Formula; Space group; Functional; Remark; B_0 [GPa]
BaRh2Zn3; P6/mmm, no. 191; SevenNet-0 (machine-learned potential); doubtful: it relaxed to a cell whose proportions differ from the given one's by over 8%; 88
Hg2SSe3Zn2; R3m, no. 160; PBEsol; -; 58